At the LDA on r2SCAN geometries level, the (111) CTB in aluminium antimonide [F4̄3m] (a rotation twin, under 2% compressive biaxial strain in the plane) shows an electron potential energy discontinuity at the fault, positive if higher on the cation-face side of -0.001 eV.